{"compound": "CH3NH2 on W(110)", "method": "r²SCAN+rVV10//rev-vdW-DF2", "remark": "the same calculation in rev-vdW-DF2 missed its lab check", "adsorption energy ΔE_ads (exothermic negative) [eV]": -1.53, "E_form (ref. CH4(g), NH3(g), H2(g)) [eV]": -0.39}
{"compound": "gas-phase dissociative electron attachment e⁻ + SiMe(CF3) → SiMe⁻ + CF3", "method": "B2GP-PLYP-D3(BJ)//ωB97X-D3(BJ)", "remark": "not checked against measurements", "thermodynamic threshold energy at 0 K [eV]": 2.30}
{"compound": "the transition state of the gas-phase reaction Ru(C2H5)Cp(CO)2 + cyclo[NHSiH2NHSiH2] → Ru(cyclo[NSiH2NHSiH2])Cp(CO)2 + C2H6", "system": "singlet path; second reactant: a molecular model of a silazane ring of two Si; surface modeled: silicon nitride", "method": "ωB97X-D3(BJ)", "breaking Ru–C bond length [Å]": 2.29, "MBO of the breaking Ru–C bond": 0.58, "breaking H–N bond length [Å]": 1.43, "MBO of the breaking H–N bond": 0.23, "Ru-N distance (forming bond) [Å]": 2.11, "Mayer bond order of the forming Ru-N bond": 0.39}
{"compound": "amorphous In-Ga-Zn-O (In:Ga:Zn = 1:2:1)", "system": "O atom (bonded to 2 Ga and 1 Zn; 3.17 Å from the defect) at interstitial H (charge +1; as a hydroxyl; nearest metals In at 2.5 Å, Ga at 2.5 Å, In at 2.6 Å, Ga at 3.0 Å and Ga at 3.0 Å)", "method": "DFT (r2SCAN)", "remark": "such values missed their lab check; a learned potential made the glass; includes a lasting rearrangement of the glass", "C_Q(¹⁷O) [MHz]": 6.27, "asymmetry parameter of the nuclear quadrupole interaction": 0.42}
{"compound": "amorphous-phase Al2SiO5", "system": "reaction Al-O + H2O → Al-OH + H-O of one molecule with one Al-O bond, scission of a representative 1.8 Å bond, with 4 O around the attacked aluminum and 3 Al around the leaving oxygen, whose other bonds lie 123° and 127° from it", "method": "PBE0-D3(BJ) on r²SCAN+rVV10 geometries", "remark": "the same calculation in r2SCAN+rVV10 missed its lab check on reaction energies; a learned potential made the glass; other bonds change too; the search is unsure in glasses with a metal; the attacked bond doesn't fully break", "overall reaction energy from the free gas molecule and guest-free glass to the product (negative if downhill) [eV]": 0.89}
{"compound": "hydroxylated (010)-oriented β-Ga2O3 surface with 5.8 × 10¹⁴ terminal and 5.8 × 10¹⁴ bridging OH per cm²", "system": "band of the bend of OH bonded to two Ga (mixed with the bend of OH bonded to Ga; the 4th highest in wavenumber of 6 such; 2 modes per cell), A_cell = 1.4 nm²", "method": "r²SCAN+rVV10", "remark": "noisy force constants", "band composition (share of the assigned motion) [%]": 74}
{"compound": "pristine RuAl(110)", "system": "surface Ru atom (bonded to 6 Al and 4 Ru, and to C and O of the adsorbate; level with the adsorbate-free surface's top heavy atom) beside intact adsorbed acetone, adsorbed at an areal density of 1.00/nm²", "method": "r²SCAN ΔSCF on r²SCAN+rVV10 geometries", "remark": "its lab check passed, but had no case like this; its calibration, in a metal, may not carry over", "Ru 3d5/2 binding energy (referenced to the Fermi level, calibrated to one measured line) [eV]": 279.16}
{"compound": "β-Si3N4(0001) (6.0 NH2/nm², 6.0 NH/nm²)", "system": "Br atom (bonded to Br, and to N of the surface; accepting an H bond from N) of intact adsorbed Br2, adsorbed at an areal density of 0.67/nm²", "method": "PBEsol ΔSCF on r²SCAN+rVV10 geometries", "remark": "not checked against measurements; less sure, as electrons probably drifted into a level that the hole pulls down", "Br 3d5/2 core-level shift with respect to Br bound to another Br in gaseous Br2 [eV]": -3.71}
{"compound": "gaseous RuO3", "system": "N2 bath gas at 100 Pa, reactant at 10 Pa", "method": "unimolecular rate theory on ωB97M(2)//PBE0-D3(BJ)", "remark": "the same calculation in ωB97M-V missed its lab check on main-group rates; the fastest channel needs a change of spin, so may be far slower", "upper-limit log10 k_tot (k_tot in s⁻¹), single-step unimolecular dissociation, all channels, 100 °C": -48.6, "upper-limit log10 k_tot (k_tot in s⁻¹), single-step unimolecular dissociation, all channels, 200 °C": -35.7, "upper-limit log10 k_tot (k_tot in s⁻¹), single-step unimolecular dissociation, all channels, 300 °C": -27.3, "upper-limit log10 k_tot (k_tot in s⁻¹), single-step unimolecular dissociation, all channels, 400 °C": -21.5}
{"compound": "diamond (C)", "system": "Br substitutional (Br_C), q = +1", "method": "PBEsol (partly with r²SCAN force constants) + T-matrix", "remark": "not checked against measurements; from a small supercell, whose images affect the defect strongly; the force constants are rough", "resonant frequency of phonon–defect scattering [THz]": 6.9}
{"compound": "Si(100)-(2×1), with one H on each dimer atom", "system": "C atom (bonded to 2 H, and to 2 Si of the surface) of intact adsorbed CH2, coverage 0.85 per nm²", "method": "r²SCAN ΔSCF on r²SCAN+rVV10 geometries", "remark": "not checked against measurements; at best metastable, as a reacted form is lower; a bond of the surface opens", "C 1s binding energy shift relative to C bonded to 4 H in gas-phase CH4 [eV]": -3.37, "C 1s initial-state shift vs. C bound to 4 H in CH4(g) [eV]": 0.44, "core-hole screening part of the C 1s CLS relative to C coordinated to 4 H in an isolated CH4 molecule [eV]": -3.81}
{"compound": "isolated neutral Ni–Br diatomic system", "system": "CM-frame energies, classical scattering off the repulsive wall of the lowest electronic state found", "method": "scalar-relativistic PBE0", "remark": "not checked against measurements", "transport cross-section σtr at E = 100 eV [Å²]": 3.63, "transport cross-section σtr at E = 300 eV [Å²]": 2.32, "transport cross-section σtr at E = 1000 eV [Å²]": 1.30, "transport cross-section σtr at E = 3000 eV [Å²]": 0.661}
{"compound": "clean (111) facet of Cu", "system": "tricarbonyl(trimethylenemethane)ruthenium adsorbed on a full inhibitor layer of pivalic acid (bound by tBuCOOH → C5H9O2* + ½ H2; 3.4 per nm²), slab cell with a surface area of 1.48 nm²", "method": "rev-vdW-DF2//r²SCAN+rVV10", "remark": "not checked against measurements", "molecular adsorption energy, E(surface + molecule) − E(surface) − E(molecule) [eV]": -0.40}
{"compound": "orthorhombic Hf0.5Zr0.5O2 thin film between (111)-oriented TiN electrodes, with 5.6 additional oxygen atoms per square nanometer", "system": "Ti atom (bonded to 3 N at 2.06 to 2.13 Å, 1 C at 2.08 Å and 2 O at 2.14 to 2.23 Å; bonded to the added C; in the electrode's outer plane that the polarization points towards) at C on O's site (1.4 Å outside the electrode's outer plane that the polarization points towards) in a stack", "method": "PBEsol ΔSCF on r²SCAN geometries", "remark": "atoms' shifts narrowly missed their lab check; one small model of the interface; the oxide has a head-to-head domain wall", "Ti 2p core-level shift relative to the same atom in the defect-free structure [eV]": -0.12, "initial-state part of the defect-induced Ti 2p BE shift (same atom, with vs. without the defect) [eV]": -0.28, "contribution of final-state screening to the titanium 2p XPS shift compared with the same atom without the defect [eV]": 0.16}
{"compound": "gas-phase reaction LaCp2(OtBu) → LaCp2 + OtBu", "method": "a collision-limit estimate on ωB97M(2)//PBE0-D3(BJ)", "remark": "not checked against measurements", "upper bound on log10(k∞/s⁻¹) at 200 °C": -35.5, "upper bound on log10(k∞/s⁻¹) at 300 °C": -26.2, "upper bound on log10(k∞/s⁻¹) at 400 °C": -19.6}
{"compound": "ZB InP", "system": "Ga atom occupying a P lattice site (Ga_P), total spin moment of 0 μB in the +4 charge state and 1 μB in the +3 charge state, with a metastable structure in the +3 charge state", "method": "DFT (r2SCAN)", "remark": "it has rearranged away from the named sites; one charge is never the lowest (negative U); this method missed its lab check", "transition level (3+/4+) above Ev [eV]": 0.06, "transition level (3+/4+) below Ec [eV]": 0.97}
{"compound": "polar orthorhombic (Pca21) ZrO2 with Ca on 3.12% of the cation sites and Ta on 6.25% of the cation sites", "system": "stress-free, one quasi-random Zr29Ta2CaO64 cell, lowest unconstrained path found for polarization reversal in 32 formula units", "method": "HSE06 on r²SCAN+rVV10 geometries", "calculated bandgap energy (at the transition state) [eV]": 5.5}
{"compound": "clean Si-Co-Si trilayer-terminated CoSi2(111)", "system": "O atom (bonded to H and Si, and to Si of the surface) of intact adsorbed SiMe3(OH), adsorbed at an areal density of 0.91/nm²", "method": "PBEsol ΔSCF on r²SCAN+rVV10 geometries", "remark": "its lab check passed, but had no case like this", "O 1s binding energy (referenced to the Fermi level, calibrated to one measured line) [eV]": 533.25}
{"compound": "Mg-Ti co-doped wurtzite AlN with 16.7% Mg and 16.7% Ti on the cation sites", "system": "(0001) film, equibiaxial strain +2%, one SQS realization (Al32Mg8Ti8N48), single polarization domain", "method": "DFT-LDA", "remark": "not checked against measurements", "piezoelectric modulus e33 [C/m²]": 2.99, "piezoelectric modulus e31 [C/m²]": -0.60, "piezoelectric modulus e15 [C/m²]": -0.15, "effective piezoelectric stress coefficient e31,f of a clamped film [C/m²]": -2.86}
{"compound": "amorphous In-Ga-Zn-O (In:Ga:Zn = 1:3:2)", "system": "O atom (bonded to 2 Ga and 1 Zn; 2.84 Å from the defect) at an O vacancy holding one H (charge -1; as H on metal; the missing O was bonded to 3 Ga; nearest metals Ga at 1.6 Å, Ga at 1.8 Å, Ga at 2.1 Å, Ga at 3.4 Å and Ga at 3.6 Å)", "method": "HSE06 on r²SCAN geometries", "remark": "such values missed their lab check; a learned potential made the glass; metals trap two of the electrons, and in HSE06 such forms are almost never as stable as charge +1", "C_Q(¹⁷O) [MHz]": 5.19}
{"compound": "bond scission of adsorbed CH3C(CH3)O that gives CH3C(CH2)O* and H* on molybdenum (110)", "method": "optB88-vdW//rev-vdW-DF2", "remark": "the same calculation in rev-vdW-DF2 missed its lab check", "activation energy from the adsorbed reactant [eV]": 0.51, "apparent activation energy relative to the gas-phase reactant [eV]": -1.44}
{"compound": "cubic CeO2", "system": "germanium substitutional on cerium, in the growth that favours it most, with chemical potentials relative to the elements of -3.25 eV for Ge and -8.97 eV for Ce", "method": "r²SCAN with HSE06 band edges", "remark": "not checked against measurements", "formation energy E_f of the defect with charge +4 for a Fermi level at the top of the valence band [eV]": -1.93, "formation energy E_f of the defect with charge +3 for a Fermi level at the top of the valence band [eV]": -1.35, "formation energy E_f of the defect with charge +2 for a Fermi level at the top of the valence band [eV]": -0.51, "formation energy E_f of the defect with charge +1 for a Fermi level at the top of the valence band [eV]": 1.25, "formation energy E_f of the defect with charge 0 for a Fermi level at the top of the valence band [eV]": 1.95, "formation energy (EF = Eg/2) [eV]": 1.95}
{"compound": "ordered PbZr0.5Ti0.5O3", "space_group": "R3m, No. 160", "system": "Y atom occupying a Pb lattice site (Y_Pb), 3a site, CN = 9 (O), d_avg = 2.77 Å", "method": "DFT (r2SCAN)", "nearest-neighbour distance dNN of Y (neighbour: O), charge +1 [Å]": 2.26, "off-centre displacement of the Y atom at charge +1 [Å]": 0.33}
{"compound": "AlN", "space_group": "P6_3mc, No. 186", "system": "ordered alloy with cadmium at a site fraction x = 1/8 on the aluminum sublattice, hexagonal wurtzite, P3m1-symmetric Al7CdN8 cell with no net charge, shear deformation in the (10-10)[-12-10] system, otherwise stress-free", "method": "DFT (PBEsol)", "remark": "not checked against measurements; the magnetic moment jumps along the path; earlier instabilities weren't tested", "theoretical strength in shear τth (first local maximum of the Cauchy stress) [GPa]": 13.4, "γ_eng at τ_peak [%]": 22.3, "ideal shear strength change (τ_alloy − τ_host)/τ_host [%]": -20.0}
{"compound": "the gas-phase ion-pair formation e⁻ + Nb(O)H → NbH⁺ + O⁻ + e⁻", "method": "CCSD(T)//ωB97X-D3(BJ)", "remark": "not checked against measurements; some of this molecule's thresholds have a large triples correction", "thermodynamic threshold energy at 0 K [eV]": 13.41}
{"compound": "interstitial O2 molecule in amorphous In-Ga-Zn oxide (In:Ga:Zn = 3:1:2)", "system": "located by a void, where at net charge 0 it sits as triplet molecular O2, one end forming a 2.45 Å Zn–O bond and the other O free of metal bonds", "method": "HSE06 (relaxed in HSE06)", "remark": "a learned potential made the glass; not checked against measurements, and a related check on crystals missed; one site in one model; includes a lasting rearrangement of the glass", "acceptor level (−/0) below Ec [eV]": 0.25, "double acceptor level (2−/−) below Ec [eV]": 0.29}
{"compound": "substitutional defect In_S in an unsupported 2H-WS2 sheet one monolayer thick", "method": "hybrid DFT (HSE06)", "remark": "such values missed their lab check", "donor level (0/+) above Ev [eV]": 0.85, "donor level (0/+) below Ec [eV]": 1.51, "Fermi-level position of the +1/0 charge-state transition, with the vacuum level as zero [eV]": -5.26, "acceptor level (−/0) above Ev [eV]": 1.93, "acceptor level (−/0) below Ec [eV]": 0.43, "Fermi-level position of the 0/-1 charge-state transition, with the vacuum level as zero [eV]": -4.18}
{"compound": "isolated neutral Ba–Ir diatomic system", "system": "lowest electronic state found, unrestricted calculation", "method": "scalar-relativistic r²SCAN", "expectation value of the S² operator with the atoms 0.9 Å apart": 0.96, "expectation value of the S² operator with the atoms 1 Å apart": 0.76, "expectation value of the S² operator with the atoms 1.1 Å apart": 0.76, "expectation value of the S² operator with the atoms 1.2 Å apart": 0.75, "expectation value of the S² operator with the atoms 1.3 Å apart": 0.75, "expectation value of the S² operator with the atoms 1.4 Å apart": 0.75}
{"compound": "C segregant at the coincidence interface between Ir(111) and β-Si3N4(0001)", "system": "one solute atom per 1.60 nm², with Si3N4 strained 3.2% and 3.2% to fit a 25:3 surface-cell match at 30° rotation", "method": "DFT (PBEsol)", "remark": "not checked against measurements; an idealized interface, with no sites tried inside the Si3N4", "solute binding energy at the most stable site relative to an interstitial site in bulk Ir, negative if bound [eV]": -2.50}
{"compound": "ZnGaInO4", "space_group": "P2/m, No. 10", "system": "Zn-on-Ga antisite defect (Zn_Ga), Ga and Zn ordered in rows, charge +1, spin 1, about Cs symmetry, nucleus: In with 6 O at 2.16 to 2.23 Å, 4.68 Å from the atom with the most spin", "method": "hybrid DFT (HSE06)", "remark": "the isotropic part lacks core polarization", "isotropic hyperfine coupling constant a_iso for ¹¹⁵In [MHz]": -10.8, "axial component of the ¹¹⁵In hyperfine tensor, (A∥ − a_iso)/2 [MHz]": 0.23}
{"compound": "the reaction Ir(acac)2* → Ir(acac)* + acac* on Si-terminated IrSi(011) (axes b < a < c)", "system": "acac: acetylacetonate", "method": "rev-vdW-DF2", "remark": "this method puts whole depositions too far uphill", "reaction energy for separately adsorbed reactants and products [eV]": -0.49}
{"compound": "F/α-cristobalite SiO2(101) at a coverage of 4.9 nm⁻²", "system": "etch step (*O)3SiF + H(g) → (*O)2SiHF + *O• (H• breaking the Si-O back bond, from the Si side), 1.63 nm² slab model", "method": "HSE06-D3(BJ)//r²SCAN+rVV10", "calculated thin-slab energy gap before the reaction step, taking surface states into account [eV]": 8.23, "E_HOMO − E_vac of the slab before reaction [eV]": -10.3, "energy of the lowest unoccupied state of the initial slab, referenced to vacuum [eV]": -2.07, "calculated thin-slab band gap including surface states with the products adsorbed [eV]": 3.54}